Computed values

Compound; Case; Functional; Remark; Result
a-Ga-Zn-O (cation ratio Ga:Zn = 1:1); "Ga atom (bonded to 4 O; 3.15 Å from the defect) at an O vacancy (charge +2; the missing O was bonded to 2 Ga and 1 Zn; nearest metals Ga at 2.7 Å, Ga at 3.2 Å, Ga at 3.3 Å, Zn at 3.4 Å and Ga at 3.5 Å)"; r²SCAN; "not checked against measurements; a learned potential made the glass; includes a lasting rearrangement of the glass; without the cell's charged background, about 0.2 eV higher per unit of positive charge; with the core hole its sign may differ"; "initial-state Ga 1s binding-energy shift (relative to its element's mean in the defect-free film) 0.38 eV; initial-state Ga 1s binding-energy shift (relative to the same atom without the defect) 0.01 eV"
a-InGaZnO₄ (cooling rate 3 K/ps); "Ga atom (bonded to 4 O; 1.95 Å from the defect) at an O vacancy with one H 4.4 Å away (charge +1; as H on metal; the missing O was bonded to 2 Ga and 1 Zn; the metals nearest to the vacant site are Ga at 1.8 Å, Ga at 2.0 Å, Zn at 2.7 Å, Zn at 2.9 Å and Zn at 3.2 Å)"; r²SCAN; "not checked against measurements; a learned potential made the glass; without the cell's charged background, about 0.2 eV higher per unit of positive charge; with the core hole its sign may differ"; "initial-state Ga 1s binding-energy shift (relative to its element's mean in the defect-free film) 0.28 eV; initial-state Ga 1s binding-energy shift (relative to the same atom without the defect) 0.11 eV"
a-Ga-Zn-O (cation ratio Ga:Zn = 2:1); "Ga atom (with a share of the trapped electrons; neighbours O at 1.87, 1.90 and 1.96 Å; nearest metal Zn at 2.71 Å; 2.79 Å from the defect) at interstitial H (charge -1; as a hydroxyl; nearest metals Zn at 2.3 Å, Ga at 2.4 Å, Ga at 2.5 Å, Ga at 2.7 Å and Ga at 2.8 Å)"; r²SCAN; "not checked against measurements; a learned potential made the glass; metals trap two of the electrons; includes a lasting rearrangement of the glass; without the cell's charged background, about 0.2 eV higher per unit of positive charge; with the core hole its sign may differ"; "initial-state Ga 1s binding-energy shift (relative to its element's mean in the defect-free film) 0.34 eV; initial-state Ga 1s binding-energy shift (relative to the same atom without the defect) 0.26 eV"
a-In-Ga-O (cation ratio In:Ga = 1:5); "Ga atom (bonded to 5 O; 3.95 Å from the defect) at an O vacancy with one H 2.2 Å away (charge -1; as H on metal; the missing O was bonded to 3 Ga; the metals nearest to the vacant site are Ga at 1.5 Å, Ga at 1.6 Å, Ga at 2.2 Å, In at 3.2 Å and Ga at 3.4 Å)"; r²SCAN; "not checked against measurements; a learned potential made the glass; metals trap two of the electrons, and in HSE06 such forms are almost never as stable as charge +1; without the cell's charged background, about 0.2 eV higher per unit of positive charge; with the core hole its sign may differ"; "initial-state Ga 1s binding-energy shift (relative to its element's mean in the defect-free film) -0.31 eV; initial-state Ga 1s binding-energy shift (relative to the same atom without the defect) -0.23 eV"
a-In-Ga-O (cation ratio In:Ga = 1:1); "Ga atom (with a share of the trapped electrons; neighbours O at 1.88, 1.90 and 1.94 Å; nearest metal In at 2.86 Å; 1.31 Å from the defect) at an O vacancy (charge 0; the missing O was bonded to 2 In and 2 Ga; nearest metals Ga at 1.3 Å, In at 1.9 Å, In at 2.2 Å, Ga at 2.6 Å and Ga at 3.6 Å)"; r²SCAN; "not checked against measurements; a learned potential made the glass; with the core hole its sign may differ"; "initial-state Ga 1s binding-energy shift (relative to its element's mean in the defect-free film) -0.09 eV; initial-state Ga 1s binding-energy shift (relative to the same atom without the defect) 0.01 eV"
non-crystalline In–Ga–Zn oxide with [In]:[Ga]:[Zn] = 1:4:1; "Ga atom (bonded to 5 O; to 4 O without the defect; 3.59 Å from the defect) at an O vacancy holding one H (charge +1; as H on metal; the missing O was bonded to 1 In, 1 Ga and 1 Zn; nearest metals Ga at 1.9 Å, In at 2.2 Å, Zn at 2.2 Å, Ga at 3.4 Å and Ga at 3.6 Å)"; r²SCAN; "not checked against measurements; a learned potential made the glass; without the cell's charged background, about 0.2 eV higher per unit of positive charge; with the core hole its sign may differ"; "initial-state Ga 1s binding-energy shift (relative to its element's mean in the defect-free film) 0.54 eV; initial-state Ga 1s binding-energy shift (relative to the same atom without the defect) 0.30 eV"
non-crystalline In–Ga–Zn oxide with [In]:[Ga]:[Zn] = 2:1:1; "Ga atom (bonded to 5 O; 3.04 Å from the defect) at an O vacancy holding two H (charge 0; as two H on metals; the missing O was bonded to 3 In; nearest metals In at 1.9 Å, In at 2.1 Å, In at 2.3 Å, In at 3.1 Å and Ga at 3.4 Å)"; r²SCAN; "not checked against measurements; a learned potential made the glass; with the core hole its sign may differ"; "initial-state Ga 1s binding-energy shift (relative to its element's mean in the defect-free film) 0.19 eV; initial-state Ga 1s binding-energy shift (relative to the same atom without the defect) 0.00 eV"
amorphous In-Ga-Zn oxide (In:Ga:Zn = 2:3:1); "Ga atom (bonded to 4 O; to 5 O without the defect; 3.86 Å from the defect) at interstitial H (charge -1; as a hydroxyl; nearest metals Ga at 2.3 Å, Ga at 2.3 Å, Ga at 2.7 Å, In at 2.8 Å and In at 2.9 Å)"; r²SCAN; "not checked against measurements; a learned potential made the glass; metals trap two of the electrons, and in HSE06 such forms are almost never as stable as charge +1; without the cell's charged background, about 0.2 eV higher per unit of positive charge; with the core hole its sign may differ"; "initial-state Ga 1s binding-energy shift (relative to its element's mean in the defect-free film) 0.22 eV; initial-state Ga 1s binding-energy shift (relative to the same atom without the defect) -0.19 eV"
amorphous In-Ga oxide (In:Ga = 1:2); "Ga atom (bonded to 4 O; 3.09 Å from the defect) at an O vacancy holding one H (charge -1; as H on metal; the missing O was bonded to 3 Ga; nearest metals Ga at 1.9 Å, Ga at 2.1 Å, Ga at 2.4 Å, Ga at 2.7 Å and Ga at 3.4 Å)"; r²SCAN; "not checked against measurements; a learned potential made the glass; it may ionize in a larger cell; metals trap two of the electrons, and in HSE06 such forms are almost never as stable as charge +1; without the cell's charged background, about 0.2 eV higher per unit of positive charge; with the core hole its sign may differ"; "initial-state Ga 1s binding-energy shift (relative to its element's mean in the defect-free film) 0.22 eV; initial-state Ga 1s binding-energy shift (relative to the same atom without the defect) 0.13 eV"
non-crystalline In–Ga–Zn oxide with [In]:[Ga]:[Zn] = 1:3:2; "Ga atom (bonded to 6 O; to 5 O without the defect; 2.44 Å from the defect) at interstitial H (charge -1; as a hydroxyl; nearest metals Zn at 2.4 Å, Ga at 2.4 Å, In at 2.7 Å, Zn at 2.8 Å and Zn at 2.8 Å)"; r²SCAN; "not checked against measurements; a learned potential made the glass; metals trap two of the electrons, and in HSE06 such forms are almost never as stable as charge +1; without the cell's charged background, about 0.2 eV higher per unit of positive charge; with the core hole its sign may differ"; "initial-state Ga 1s binding-energy shift (relative to its element's mean in the defect-free film) -0.32 eV; initial-state Ga 1s binding-energy shift (relative to the same atom without the defect) -0.33 eV"
a-Ga-Zn-O (cation ratio Ga:Zn = 5:1); "Ga atom (bonded to 4 O; 3.33 Å from the defect) at an O vacancy (charge +2; the missing O was bonded to 3 Ga; nearest metals Ga at 2.2 Å, Ga at 2.5 Å, Ga at 2.6 Å, Ga at 3.1 Å and Zn at 3.1 Å)"; r²SCAN; "not checked against measurements; a learned potential made the glass; without the cell's charged background, about 0.2 eV higher per unit of positive charge; with the core hole its sign may differ"; "initial-state Ga 1s binding-energy shift (relative to its element's mean in the defect-free film) 0.38 eV; initial-state Ga 1s binding-energy shift (relative to the same atom without the defect) 0.23 eV"
non-crystalline In–Ga–Zn oxide with [In]:[Ga]:[Zn] = 10:1:1; "Ga atom (bonded to 4 O; to 5 O without the defect; 3.02 Å from the defect) at interstitial H (charge -1; as H on metal; nearest metals In at 1.7 Å, Zn at 2.2 Å, Ga at 3.0 Å, In at 3.1 Å and In at 3.5 Å)"; r²SCAN; "not checked against measurements; a learned potential made the glass; usually not the lowest form at this charge; includes a lasting rearrangement of the glass; without the cell's charged background, about 0.2 eV higher per unit of positive charge; with the core hole its sign may differ"; "initial-state Ga 1s binding-energy shift (relative to its element's mean in the defect-free film) -0.34 eV; initial-state Ga 1s binding-energy shift (relative to the same atom without the defect) 0.03 eV"
amorphous In-Ga oxide (In:Ga = 2:1); "Ga atom (bonded to 4 O; 3.67 Å from the defect) at an O vacancy (charge 0; the missing O was bonded to 4 In; nearest metals In at 1.8 Å, In at 2.1 Å, In at 2.3 Å, In at 2.7 Å and Ga at 3.7 Å)"; r²SCAN; "not checked against measurements; a learned potential made the glass; with the core hole its sign may differ"; "initial-state Ga 1s binding-energy shift (relative to its element's mean in the defect-free film) 0.22 eV; initial-state Ga 1s binding-energy shift (relative to the same atom without the defect) -0.04 eV"
non-crystalline In–Ga–Zn oxide with [In]:[Ga]:[Zn] = 3:2:1; "Ga atom (bonded to 4 O; 3.76 Å from the defect) at an O vacancy (charge 0; the missing O was bonded to 1 In and 2 Ga; nearest metals Ga at 1.5 Å, Ga at 1.7 Å, In at 2.7 Å, Ga at 3.3 Å and Zn at 3.6 Å)"; r²SCAN; "not checked against measurements; a learned potential made the glass; with the core hole its sign may differ"; "initial-state Ga 1s binding-energy shift (relative to its element's mean in the defect-free film) -0.17 eV; initial-state Ga 1s binding-energy shift (relative to the same atom without the defect) -0.09 eV"
a-Ga-Zn-O (cation ratio Ga:Zn = 1:2); "Ga atom (bonded to 4 O; 2.44 Å from the defect) at an O vacancy with one H 2.1 Å away (charge +1; as H on metal; the missing O was bonded to 3 Ga; the metals nearest to the vacant site are Ga at 1.9 Å, Ga at 2.2 Å, Ga at 2.4 Å, Zn at 2.6 Å and Zn at 2.7 Å)"; r²SCAN; "not checked against measurements; a learned potential made the glass; without the cell's charged background, about 0.2 eV higher per unit of positive charge; with the core hole its sign may differ"; "initial-state Ga 1s binding-energy shift (relative to its element's mean in the defect-free film) -0.02 eV; initial-state Ga 1s binding-energy shift (relative to the same atom without the defect) 0.22 eV"
non-crystalline In–Ga–Zn oxide with [In]:[Ga]:[Zn] = 1:3:6; "Ga atom (neighbours O at 1.82, 1.83, 1.85 and 1.87 Å; nearest metal Zn at 3.05 Å), quenched sample no. 6, free of defects"; r²SCAN; "not checked against measurements; a learned potential made the glass"; initial-state Ga 1s binding-energy shift (relative to its element's mean in the defect-free film) -0.30 eV
am-Ga₂O₃; "Ga atom (bonded to 5 O; 2.91 Å from the defect) at interstitial H (charge +1; as a hydroxyl; nearest metals Ga at 2.5 Å, Ga at 2.5 Å, Ga at 2.7 Å, Ga at 2.9 Å and Ga at 3.1 Å)"; r²SCAN; "not checked against measurements; a learned potential made the glass; without the cell's charged background, about 0.2 eV higher per unit of positive charge; with the core hole its sign may differ"; "initial-state Ga 1s binding-energy shift (relative to its element's mean in the defect-free film) 0.39 eV; initial-state Ga 1s binding-energy shift (relative to the same atom without the defect) 0.35 eV"
amorphous In-Ga-Zn oxide (In:Ga:Zn = 2:1:3); "Ga atom (bonded to 4 O; 3.21 Å from the defect) at an O vacancy (charge 0; the missing O was bonded to 3 In; nearest metals In at 1.9 Å, In at 2.0 Å, In at 2.6 Å, Ga at 2.7 Å and Ga at 3.2 Å)"; r²SCAN; "not checked against measurements; a learned potential made the glass; with the core hole its sign may differ"; "initial-state Ga 1s binding-energy shift (relative to its element's mean in the defect-free film) 0.27 eV; initial-state Ga 1s binding-energy shift (relative to the same atom without the defect) 0.10 eV"
a-In-Ga-O (cation ratio In:Ga = 3:1); "Ga atom (bonded to 5 O; 3.78 Å from the defect) at interstitial H (charge +1; as a hydroxyl; nearest metals Ga at 2.4 Å, In at 2.6 Å, In at 2.7 Å, In at 3.4 Å and In at 3.6 Å)"; r²SCAN; "not checked against measurements; a learned potential made the glass; without the cell's charged background, about 0.2 eV higher per unit of positive charge; with the core hole its sign may differ"; "initial-state Ga 1s binding-energy shift (relative to its element's mean in the defect-free film) 0.23 eV; initial-state Ga 1s binding-energy shift (relative to the same atom without the defect) 0.02 eV"
non-crystalline In–Ga–Zn oxide with [In]:[Ga]:[Zn] = 1:2:1; "Ga atom (bonded to 4 O; to 5 O without the defect; 3.20 Å from the defect) at interstitial H (charge -1; as a hydroxyl; nearest metals In at 2.6 Å, In at 2.6 Å, Ga at 2.7 Å, Ga at 2.8 Å and Ga at 3.0 Å)"; r²SCAN; "not checked against measurements; a learned potential made the glass; metals trap two of the electrons, and in HSE06 such forms are almost never as stable as charge +1; includes a lasting rearrangement of the glass; without the cell's charged background, about 0.2 eV higher per unit of positive charge; with the core hole its sign may differ"; "initial-state Ga 1s binding-energy shift (relative to its element's mean in the defect-free film) 0.17 eV; initial-state Ga 1s binding-energy shift (relative to the same atom without the defect) 0.51 eV"
non-crystalline In–Ga–Zn oxide with [In]:[Ga]:[Zn] = 4:1:1; "Ga atom (bonded to 4 O; 3.90 Å from the defect) at an O vacancy (charge +2; the missing O was bonded to 4 In; nearest metals In at 2.0 Å, In at 2.6 Å, In at 2.6 Å, In at 2.7 Å and In at 3.6 Å)"; r²SCAN; "not checked against measurements; a learned potential made the glass; includes a lasting rearrangement of the glass; without the cell's charged background, about 0.2 eV higher per unit of positive charge; with the core hole its sign may differ"; "initial-state Ga 1s binding-energy shift (relative to its element's mean in the defect-free film) 0.03 eV; initial-state Ga 1s binding-energy shift (relative to the same atom without the defect) 0.00 eV"
amorphous In-Ga-Zn oxide (In:Ga:Zn = 5:1:3); "Ga atom (bonded to 5 O; 3.48 Å from the defect) at an O vacancy holding two H (charge 0; as two H on metals; the missing O was bonded to 2 In and 2 Zn; nearest metals In at 2.1 Å, Zn at 2.3 Å, In at 2.4 Å, Zn at 2.6 Å and Zn at 3.7 Å)"; r²SCAN; "not checked against measurements; a learned potential made the glass; with the core hole its sign may differ"; "initial-state Ga 1s binding-energy shift (relative to its element's mean in the defect-free film) -0.16 eV; initial-state Ga 1s binding-energy shift (relative to the same atom without the defect) 0.10 eV"